[RPBE] F diffusion along the Σ3 (111)[1-10] symmetric tilt grain boundary in bcc W (remark: the same calculation in r2SCAN missed its lab check): fluorine interstitial migration energy in the [1-10] direction = 0.46 eV, fluorine interstitial migration energy in the [11-2] direction = 0.46 eV
[HSE06 on r2SCAN+rVV10 geometries] rhombohedrally stacked H-MoTe2 bilayer (AbA/BcB from bottom to top), under a normal load of 4 GPa, stacking sequence read from the bottom, uppercase = anion (remark: not checked against measurements): energy difference between the two topmost valence bands at K = 132 meV, ΔV (electrostatic potential averaged over atomic sites, top layer − bottom layer) = -101.5 mV
[r2SCAN on rescaled PBEsol geometries] cobalt metal (Co) (P63/mmc), brittle cleavage on a (0001) plane containing an interstitial carbon layer, C coverage 4.78 atoms nm⁻² or 1 per 4 primitive 1×1 cells, no net cell charge, cleavage through a 1.98 Å interlayer gap (remark: not checked against measurements): E_seg per C atom (bulk → relaxed cleavage surface, negative values weaken cohesion) = 0.17 eV, relative change in relaxed W_sep vs. the pure crystal = 3.0 %, relaxed cleavage energy (sum over both faces) = 4.51 J m⁻²
[rev-vdW-DF2] Al–C2H5 scission step Al[MeC(NMe)2](C2H5)* → Al[MeC(NMe)2]* + C2H5* on RhAl(110) (Al/Rh-terminated), Me-amd: N,N'-dimethylacetamidinate (remark: this method puts whole depositions too far uphill): surface reaction energy ΔE, each adsorbate in its own cell = 0.11 eV
[r2SCAN+rVV10] Ru (0001), bare, tetrakis(dimethylamido)hafnium adsorbed on a full inhibitor layer of benzotriazole (bound by benzotriazole → C6H5N3*; 1.9 per nm²), surface cell area 1.57 nm² (remark: not checked against measurements): molecular adsorption energy (negative if bound) = -1.40 eV
[r2SCAN with spin–orbit coupling] LaAuGe (P63mc), r2SCAN lattice parameters and atomic positions: ballistic-limit conductance per cross-sectional area, current crossing the (0001) plane = 0.0537 ×10¹⁵ S/m², ballistic-limit conductance per cross-sectional area, current crossing the (10-10) plane = 0.109 ×10¹⁵ S/m², ballistic-limit conductance per cross-sectional area, current crossing the (11-20) plane = 0.108 ×10¹⁵ S/m², ballistic-limit conductance per cross-sectional area, current crossing the (10-11) plane = 0.103 ×10¹⁵ S/m²
[r2SCAN+rVV10] chlorinated rutile TiO2(110) (2.6 terminal Cl/nm², 2.6 bridging Cl/nm²), etch step *TiCl2 + *O + HF(g) + HF(g) → *TiCl2-F + *O-H + HF(g) (HF splitting its H-F bond over TiCl2 and O, with a second HF as the proton's relay), site with one Ti initially coordinated to four O (1.83, 1.84, 1.96, 2.01 Å) and two Cl (2.47, 2.50 Å), 1.15 nm² surface cell (remark: not checked against measurements; a barrierless path may exist; a higher saddle may lie on the way; includes the strain of a crowded layer; sensitive to the slab's thickness; the barrier may be largely the molecule's release from another site; the saddle covers only a later part of the step): barrier height measured from the adsorbed state = 1.69 eV, transition-state energy relative to the separated reactants = -0.28 eV
[r2SCAN + Boltzmann transport with a constant relaxation time] Pd2B (Pnnm), at the r2SCAN equilibrium geometry, lattice constants ordered c < a < b (remark: this method missed its lab check on Hall coefficients for a constant mean free path; so anisotropic that a polycrystal's value can lie far from the mean): low-field ordinary Hall constant at 295 K for a field applied along the a direction (positive if hole-like) = 1.80 ×10⁻¹⁰ m³/C, low-field Hall coefficient R0 for H ∥ b at T = 295 K = -0.197 ×10⁻¹⁰ m³/C, RH (ordinary, B → 0, B ∥ c, T = 295 K, negative if electron-like) = 1.11 ×10⁻¹⁰ m³/C, orientation-averaged normal Hall coefficient at 295 K (low field, negative for n-type conduction) = 0.906 ×10⁻¹⁰ m³/C
[scalar-relativistic CCSD(T)] an isolated pair of neutral Ne and Hf atoms, lowest electronic state found, classical scattering by the repulsive part of the potential, by centre-of-mass energy (remark: not checked against measurements; less sure, as one determinant describes the pair poorly): σm at 100 eV = 3.25 Å², σm at 300 eV = 1.93 Å², σm at 1000 eV = 1.01 Å², σm at 3000 eV = 0.503 Å²
[rev-vdW-DF2] the reaction SiHBr2* → SiBr2* + H* on Si-terminated NbSi2(10-12): d(Si–H) at the transition state for the bond being cleaved = 1.93 Å, ν_imag of the transition state (magnitude, slab frozen) = 165 1/cm, Q_ads^TS (Bader, net) = -0.76 e, E_ZPE(TS) − E_ZPE(IS) = -0.06 eV
[detailed balance with unit sticking on rev-vdW-DF2] cyclo-CH2CH2CH2CH2CH2CH2 adsorption structure on Ir(211) (remark: this method missed its lab check on binding energies): desorption rate constant at 200 °C, log10(k/s⁻¹) = 6.4, desorption rate constant at 300 °C, log10(k/s⁻¹) = 8.0, desorption rate constant at 400 °C, log10(k/s⁻¹) = 9.0
[PBE0-D3(BJ)//ωB97X-D3(BJ)] dissociative ionization of gas-phase CoS2 by electron impact to give CoS⁺ + S + 2e⁻ (remark: not checked against measurements; a ground state's spin is unsure): thermochemical threshold at 0 K = 11.01 eV
[RPBE//rev-vdW-DF2] NH2 adsorbed on Al-terminated θ-CuAl2(001), supercell area of 1.46 nm² (remark: not checked against measurements; the surface itself rearranges; may be far too high, as forms that rebuild the surface were set aside): average formation energy per adsorbate with respect to NH3 and H2 gases, 13.0 adsorbates/nm² = -0.22 eV
[rev-vdW-DF2] single Mg adatom on bare α-quartz SiO2(0001), closed by siloxane bridges (remark: the same calculation in r2SCAN+rVV10 missed its lab check on barriers): adatom migration barrier for hopping in the most favorable direction = 0.014 eV
[HSE06] Si2ON2 (Cmc21), Na on Si's site (remark: the host's gap may be too narrow): (-1/-2) charge transition level above the VBM = 2.57 eV, (-1/-2) charge transition level below the CBM = 4.03 eV, (-2/-3) charge transition level above the VBM = 2.98 eV, (-2/-3) charge transition level below the CBM = 3.62 eV
[r²SCAN] F at the Rh(111)/α-quartz SiO2(0001) coincidence interface with O-terminated SiO2, substitutional at the Rh site under greatest compression, 0.81 nm² per solute, 13:4 supercell matching, rotation 13.9°, in-plane strain in SiO2 of -1.5% and -1.5% (remark: not checked against measurements; an idealized interface, with no sites tried inside the SiO2; a lower, rearranged form isn't counted; the solute relaxes over 1 Å off that site): E_seg relative to a substitutional site in bulk Rh (negative if bound) = -2.06 eV
[r²SCAN] P substituting for Ni at the NiAl(110)/Ta-terminated WC-type TaN(0001) coincidence interface, 1.51 nm² of interface per solute atom, surface cell ratio 13:20, relative rotation 16.1°, residual TaN strain 1.5% / -0.6% (remark: not checked against measurements; an idealized interface, with no sites tried inside the TaN; the host has moments that may be an artifact; the conductor would break within itself first): substitutional-solute segregation energy to the NiAl fracture surface from bulk NiAl (negative for favorable segregation) = -1.96 eV
[HSE06 on r2SCAN+rVV10 geometries] P42/nmc tetragonal Hf0.5Zr0.5O2, Ga on 12.5% of cation sites, compensating O vacancies on 3.12% of O sites, in-plane cell vectors of the polar phase's (001) plane scaled by -2% biaxial strain, own orientation of lowest energy, one special quasi-random Hf14Zr14Ga4O62 cell (remark: not checked against measurements; the tetragonal cell is distorted, and is tetragonal only on average): theoretical bandgap (counting any defect levels) = 5.3 eV
[PBE0-D3(BJ)] gaseous GaHI2: dipole moment μ = 1.02 D, HOMO energy level = -7.70 eV, theoretical HOMO/LUMO gap, ΔEH-L = 5.66 eV, ZPE = 21.5 kJ mol⁻¹, absolute entropy at 298 K (standard state) = 336 J/(mol K), harmonic wavenumber of the strongest infrared band = 591 1/cm
[BEEF-vdW on rev-vdW-DF2 geometries] bare Cu(100), ordered monolayer of the phosphonic acid C8H19O3P (R-PO(OH)2 → RPO3H* + ½ H2, R = octyl), 3.94 molecules per nm², 1 per cell (remark: not checked against measurements): ΔE_rxn per molecule (vs uncoated surface + gas, negative if favourable) = -1.63 eV, work function Φ of the uncoated substrate = 4.77 eV
[r2SCAN + T-matrix] cubic diamond (carbon), palladium on a lattice site, q = +2 (remark: not checked against measurements): resonant frequency of phonon–defect scattering = 5.8 THz
[HSE06 on r2SCAN geometries] a-InGaZnO4 model prepared by cooling at 270 K/ps, Zn atom (bonded to 4 O; 2.36 Å from the defect) at interstitial H (charge +1; as a hydroxyl; nearest metals Zn at 2.4 Å, In at 2.6 Å, Ga at 2.6 Å, In at 2.8 Å and In at 2.9 Å) (remark: such values missed their lab check; a learned potential made the glass): C_Q(⁶⁷Zn) = -25.1 MHz
[r2SCAN+rVV10] In/1T-ZrS2 monolayer with one upper-face S monovacancy (one In atom, no substrate) (remark: this method missed its lab check; the saddle is unconfirmed): transition-state energy relative to the isolated atom, for passage through the sheet = 1.03 eV, formation energy of the pass-through transition state, referenced to bulk In = 3.67 eV, transition-state energy for passing through the sheet, relative to an adatom on the pristine sheet = 3.51 eV
[HSE06] aluminium nitride (AlN), N vacancy, q = +3 (remark: a lower structure may have been missed; this charge state may not be the stable one): distance of the 3 nearest-neighbour Al atoms from the vacant lattice site = 2.28 Å, separation between the vacancy and its 4th closest Al atom = 2.56 Å
[r2SCAN+rVV10] silicon oxycarbide (amorphous, 9 at% C, 0 at% H, model formula Si42C10O64), reaction Si-C + H2 → Si-H + H-C of one molecule with one Si-C bond, at one 1.89 Å bond picked as typical, with the attacked Si bonded to 2 O and 2 C, and the leaving C to 4 Si at angles of 84°, 103° and 112° to the bond, with the molecule beside it, before it reacts (remark: the glass is a bond-switching model): net charge on the attacked Si by Bader partitioning = 3.02 e, Bader charge of the leaving carbon = -2.69 e, AIM charge on the attacking hydrogen atom from the reactant molecule = 0.00 e, q_Bader(transferred H) = 0.00 e
[r2SCAN+rVV10] Al(100) slab, initially bare, with F surface coverage of 12.6 atoms per square nanometre, removal of one surface atom as AlF(g), 1.27 nm² supercell (remark: not checked against measurements; a rebuilt layer, which a real surface needn't reach; an upper bound): lowest-energy removal cost among the sites examined, any ligands taken off the surface = 3.46 eV
[r²SCAN] O_i in amorphous Ga2O3, where at net charge 0 the defect is a peroxide dumbbell, its two O ends bound to Ga at 1.93/2.05 Å and 1.85/2.02 Å respectively (remark: a learned potential made the glass; not checked against measurements, and a related check on crystals missed; the RPA puts such levels lower in energy; one site in one model): (0/-2) charge transition level below the CBM = 1.58 eV
[r2SCAN+rVV10] Yb-substituted AlN in the layered hexagonal phase, kept flat, with Yb at 8.33% cation-site occupancy, unstressed, disorder represented by a single Al44Yb4N48 quasirandom cell: average QTAIM atomic charge of Al = 2.52 e, average QTAIM atomic charge of Yb = 1.90 e, average QTAIM atomic charge of N = -2.47 e
[PBEsol + Boltzmann transport with a constant mean free path] YRhGe (Pnma), r2SCAN cell and atomic positions, with c > a > b (remark: the same calculation in r2SCAN missed its lab check): apparent carrier density 1/(e·abs(⟨RH⟩)) at 295 K = 12.9 ×10²² cm⁻³, Hall mobility per nanometre of carrier mean free path (T = 295 K) = 0.218 cm²/Vs
[ωB97X-D3(BJ)] gaseous SiCl3(OMe), name: trichloro(methoxy)silane: length of the shortest bond between central Si and ligand Cl = 2.015 Å, longest center-to-ligand Si–Cl distance = 2.030 Å, Si–O distance = 1.610 Å, narrowest Cl–Si–Cl angle = 108 degrees, θ_max(Cl–Si–Cl) = 110 degrees, smallest Cl–Si–O bond angle = 108 degrees
[harmonic transition-state theory on optB88-vdW//rev-vdW-DF2] the reaction CO2* → CO* + O* on Si-terminated tetragonal MoSi2(112) precovered with 7.3 O per nm², 1.24 nm² cell (remark: the same calculation in rev-vdW-DF2 missed its lab check on clean surfaces' barriers; the surface itself rearranges; the layer rearranges into a lower form than its reference; the layer has a lower arrangement that the search missed; counts from the reactant's rearranged layer; the top may be too high, as its layer is in a higher form than the reactant's; may include a further rebuilding of the surface; only an estimate, as no saddle converged): base-10 logarithm of the forward reaction rate constant in s⁻¹ at 200 °C = 3.1, base-10 logarithm of the forward reaction rate constant in s⁻¹ at 300 °C = 4.9, base-10 logarithm of the forward reaction rate constant in s⁻¹ at 400 °C = 6.1, log10 of the reverse reaction rate per site in s⁻¹ at unit coverages and 300 °C = -1.1
[a collision-limit estimate on ωB97M-V//PBE0-D3(BJ)] gas-phase reaction WCl4(OH)2 → WCl4(OH) + OH (remark: not checked against measurements): log10 of an upper bound on the high-pressure rate constant in s⁻¹ at 200 °C = -11.0, log10 of an upper bound on the high-pressure rate constant in s⁻¹ at 300 °C = -5.8, log10 of an upper bound on the high-pressure rate constant in s⁻¹ at 400 °C = -2.2